{"formula": "La4As3", "sg": "I-43d", "case": "r2SCAN structure", "xc": "HSE06", "remark": "without dispersion, so weakly bound layers or chains may lie too far apart", "resistivity–mean free path product, constant-λ approximation [×10⁻¹⁶ Ω m²]": 22.9}
{"formula": "dissociative electron attachment to gas-phase GaCl3(PH3) yielding Cl⁻ and GaCl2(PH3)", "xc": "B2GP-PLYP-D3(BJ)//ωB97X-D3(BJ)", "remark": "not checked against measurements", "reaction threshold energy from thermochemistry at 0 K [eV]": 0.85}
{"formula": "OsSi", "sg": "Pm-3m", "case": "interstitial Si, in an open site, not as a dumbbell, lowest such form found", "xc": "PBEsol + dilute-defect thermodynamics", "remark": "not checked against measurements; uses lower magnetic states in which it wasn't relaxed", "Arrhenius formation energy at 300 °C at exact stoichiometry [eV]": 6.74, "E_f^eff (300 °C, 0.2 at.% excess Os) [eV]": 7.93, "E_f^eff (300 °C, 0.2 at.% excess Si) [eV]": 5.55}
{"formula": "indium gallium zinc oxide (ZnInGaO4)", "sg": "R3m", "case": "oxygen vacancies, ordered cell, site: O, coordination: 1 Ga + 3 In, defect charge: 0, directional avg.", "xc": "r²SCAN + T-matrix and Boltzmann transport", "remark": "this method missed its lab check; the real, disordered material conducts heat much less well; a lower structure may have been missed; this charge state may not be the stable one", "lattice thermal conductivity κL (300 K, 1e17 defects/cm³) [W/(m·K)]": 24.7, "κL at 300 K with 1 × 10¹⁸ defects/cm³ [W/(m·K)]": 24.6, "lattice thermal conductivity κl (300 K, 1e19 defects/cm³) [W/(m·K)]": 23.3, "phonon thermal conductivity at 300 K and a defect density of 1 × 10²⁰ cm⁻³ [W/(m·K)]": 17.9, "lattice thermal conductivity at 300 K for a defect concentration of 1 × 10²¹ cm⁻³ [W/(m·K)]": 9.53}
{"formula": "hydrogenated amorphous carbon (a-C:H, 36 at.% H, C96H54 cell)", "case": "one He atom, lowest-energy solute site in one amorphous cell, centred 2.65 Å from the nearest atom of the solute-free host, minimum solute–host separation r(He–H) = 2.65 Å", "xc": "rev-vdW-DF2 on r²SCAN+rVV10 geometries", "remark": "not checked against measurements; the glass is a bond-switching model", "insertion energy (from the gas phase, negative when bound) [eV]": -0.06}
{"formula": "gaseous TiH3⁺", "case": "triplet, rearranged, cation of: titanium trihydride", "xc": "B2GP-PLYP-D3(BJ)//ωB97X-D3(BJ)", "remark": "the singlet is spin-contaminated, so the true gap is probably about twice this", "ΔE(triplet → singlet) excluding zero-point energy [eV]": 0.49}
{"formula": "Ni/Si-terminated NiSi(111) with adsorbed SiH2F2", "xc": "detailed balance with unit sticking on r²SCAN+rVV10//rev-vdW-DF2", "remark": "the same calculation in rev-vdW-DF2 missed its lab check on binding energies", "log10 of the desorption rate constant in s⁻¹ at 200 °C": 12.3, "log10 of the desorption rate constant in s⁻¹ at 300 °C": 12.7, "log10 of the desorption rate constant in s⁻¹ at 400 °C": 12.9}
{"formula": "rutile-type TiO2 with 2 substitutional Al on the Ti sublattice and 1 vacancy on the O sublattice per 8-formula-unit cell", "case": "monodomain at 0 K under constant strain, modeled by a single stress-free quasirandom cell in Cm, axes of the ideal rutile parent with a ≤ b", "xc": "PBEsol", "remark": "the same calculation in r2SCAN+rVV10 missed its lab check; undoped rutile TiO2 comes out much too soft", "mean static relative permittivity": 44.5, "static dielectric constant along a": 48.2, "static relative permittivity along the b axis": 48.2, "static dielectric tensor component εcc": 37.0}
{"formula": "detachment of CH2 from surface-bound W(CH2), with both CH2 and W staying adsorbed, on W(110)", "xc": "harmonic transition-state theory on optB88-vdW//rev-vdW-DF2", "remark": "the same calculation in rev-vdW-DF2 missed its lab check on barriers", "log10(kf/s⁻¹) at 200 °C": 10.5, "log10(kf/s⁻¹) at 300 °C": 10.9, "log10(kf/s⁻¹) at 400 °C": 11.2, "log10 of the backward rate constant in site⁻¹ s⁻¹ at 300 °C and unit coverages": 7.5}
{"formula": "CaNi2As2", "sg": "I4/mmm", "case": "relaxed using the r2SCAN functional", "xc": "r2SCAN", "ρλ along the a axis at constant λ [×10⁻¹⁶ Ω m²]": 14.6, "ρλ along the c axis at constant λ [×10⁻¹⁶ Ω m²]": 9.34, "ρ×λ figure of merit (constant mean free path, from the isotropic average of the conductivity tensor) [×10⁻¹⁶ Ω m²]": 12.3}
{"formula": "Ga2O3 (amorphous)", "case": "O atom (bonded to 3 Ga; 2.83 Å from the defect) at interstitial H (charge +1; as a hydroxyl; nearest metals Ga at 2.5 Å, Ga at 2.6 Å, Ga at 2.9 Å, Ga at 3.0 Å and Ga at 3.3 Å)", "xc": "HSE06 on r²SCAN geometries", "remark": "such values missed their lab check; a learned potential made the glass", "oxygen-17 quadrupolar coupling C_Q [MHz]": 5.33}
{"formula": "a shorted capacitor of polar (Pca21) Hf0.5Zr0.5O2 (001) between Ti-ended TiN(111) electrodes", "case": "8 cation planes thick, ordered alloy, rock-salt TiN strained to fit the film, abrupt single-domain model, polarization counted from cubic fluorite, with 1/6 O added for each outermost cation at its top interface, polarized toward the top interface", "xc": "r²SCAN+rVV10", "remark": "not checked against measurements; sensitive to spin; the reference film became distorted at an interface", "Φn(top interface) − Φn(stoichiometric top interface) [eV]": 0.33}
{"formula": "a free-standing (111) film of 6 cation layers cut from polar orthorhombic (Pca21) Hf0.5Zr0.5O2", "case": "polar axis c, Hf and Zr in alternate planes, with 1 × (OH⁻ added on the positive face and H⁺ added on the negative face) per 45 Å² cell", "xc": "LDA on r²SCAN+rVV10 geometries", "remark": "not checked against measurements", "E_surf (mean of both faces, relative to the crystal and free H2O at 0 K) [J m⁻²]": 1.1, "energy measured from the monoclinic (P21/c) bulk and a reservoir of free H2O at 0 K [meV per cation]": 311.8, "energy of the uncleaved crystal above the bulk monoclinic phase (space group P21/c) [meV per cation]": 43.3, "total-energy change per pair of compensating surface charges, relative to the bare film, with H2O consumed (negative if favored) [eV]": -2.736}
{"formula": "Pd segregant at the N-terminated Cu(111)/TiN(111) coincidence interface", "case": "area per solute 0.66 nm², supercell with 4:3 surface cells, rotation angle 30°, in-plane strains in TiN of -2.4% and -2.4%", "xc": "PBEsol", "remark": "the same calculation in r2SCAN missed its lab check; an idealized interface, with no sites tried inside the TiN", "Rice-Wang embrittlement energy per solute atom, signed negative for embrittlers and positive for cohesion enhancers, solute ending up on the TiN fracture surface [eV]": 1.30}
{"formula": "the gas-phase dissociative ionization e⁻ + Ga(OiPr)2 → Ga(OiPr) + OiPr⁺ (rearranged) + 2 e⁻", "xc": "PBE0-D3(BJ)//ωB97X-D3(BJ)", "remark": "not checked against measurements", "reaction threshold energy from thermochemistry at 0 K [eV]": 7.21}
{"formula": "asymmetric 35.4° grain boundary (1 -4 1)/(-11 -4 5) (Σ27) in fluorite CoSi2", "xc": "LAK + Landauer transport", "remark": "the same calculation in r2SCAN missed its lab check on pure metals' clean boundaries; may depend on the cell's size", "RA product [fΩ m²]": 2.39, "R̄ (incident from (1 -4 1) grain) [%]": 65.2, "R̄ (incident from (-11 -4 5) grain) [%]": 65.7, "area-normalised Landauer conductance, G/A [×10¹⁵ S/m²]": 0.2743}
{"formula": "gaseous WFCl2⁻", "case": "quintet, anion of: dichlorofluorotungsten", "xc": "ωB97X-D3(BJ)", "remark": "a ground state's spin is unsure", "W-F internuclear distance [Å]": 1.969, "shortest central atom–ligand distance d(W–Cl) [Å]": 2.368, "longest W–Cl distance from the central atom to a ligand [Å]": 2.406, "bond angle ∠(Cl–W–Cl) [deg]": 143, "minimum Cl-W-F angle [deg]": 88, "largest angle subtended at W by Cl and F [deg]": 130}
{"formula": "4H-SiC(000-1), with one H on each top C atom", "case": "band of the C-H stretch of CH bonded to three Si (12 modes per cell), 1.0 nm² cell", "xc": "PBEsol", "remark": "not checked against measurements", "IR band intensity per simulation cell (electric field along the surface normal) [km/mol]": 16}
{"formula": "bare copper(111)", "case": "reaction C11H19O2* + H2O → Hthd + OH* at a full inhibitor layer of 2,2,6,6-tetramethyl-3,5-heptanedione (enol) (bound by Hthd → C11H19O2* + ½ H2; 1.3 per nm²), 1.48 nm² of surface per supercell", "xc": "RPBE//r²SCAN+rVV10", "remark": "r2SCAN+rVV10 missed its lab check on layers' densities and losses", "TS energy relative to separated reactants [eV]": -0.26, "reaction energy from the separated reactants to the adsorbed products [eV]": -0.35, "overall reaction energy, separated reactants to separated products [eV]": -1.36, "E_des of the gaseous product [eV]": -1.01}
{"formula": "electron-induced heterolytic cleavage PHBr2 → PHBr⁺ + Br⁻ in the gas phase", "xc": "r²SCAN-D4//ωB97X-D3(BJ)", "remark": "not checked against measurements", "reaction threshold energy from thermochemistry at 0 K [eV]": 8.43}
{"formula": "Ge(100)-(2×1):H,OH (one of each per dimer, OH at the same end of every dimer in a row)", "case": "band of the torsion of OH bonded to Ge (the higher in wavenumber of 2 such; one mode per cell) at the reacting site after the step O-H* + Hf(NEtMe)4 → O-Hf(NEtMe)3* + HNEtMe, computational cell 1.3 nm² in area", "xc": "PBEsol", "remark": "not checked against measurements; the product may have lower forms; rough, from few k-points", "IR intensity per cell summed over both in-plane directions [km/mol]": 46}
{"formula": "silicon (Si)", "sg": "Fd-3m", "case": "ordered alloy with Te substituting for 1 of 16 Si atoms, charge-neutral Si15Te cell with F-43m symmetry, sheared on the (111) plane in the [11-2] direction, remaining stresses relaxed to zero", "xc": "r2SCAN", "length of the most stretched Si–Si bond at 14% shear strain [Å]": 2.354, "length of the most stretched Si–Si bond at 17.5% shear strain [Å]": 2.364, "length of the most stretched Si–Si bond at 21% shear strain [Å]": 2.373, "length of the most stretched Si–Si bond at 24.5% shear strain [Å]": 2.384, "length of the most stretched Si–Si bond at 28% shear strain [Å]": 2.395, "length of the most stretched Si–Si bond at 31.5% shear strain [Å]": 2.405}
{"formula": "non-crystalline In–Ga–Zn oxide with [In]:[Ga]:[Zn] = 2:3:1", "case": "O atom (of those within 4 Å) whose 1s level changes most at an O vacancy (charge +2)", "xc": "r²SCAN ΔSCF", "remark": "not checked against measurements; a learned potential made the glass; without the cell's charged background, about 0.2 eV higher per unit of positive charge; some sites include a lasting rearrangement of the glass", "site-averaged O 1s CLS (7 sites, site BE minus mean O BE in the defect-free film) [eV]": 0.19, "O 1s core-level binding energy shift relative to the O average in the defect-free film (minimum over 7 sites) [eV]": -0.40, "shift in O 1s core-electron binding energy (ΔCEBE) from the O average of the film without defects, maximum of 7 sites [eV]": 0.78}
{"formula": "surface-bound SiH3SiH on silicon-terminated NiSi2(111)", "xc": "optB88-vdW//rev-vdW-DF2", "remark": "the same calculation in rev-vdW-DF2 missed its lab check", "formation energy referenced to gas-phase SiH4 and H2 [eV]": -0.44}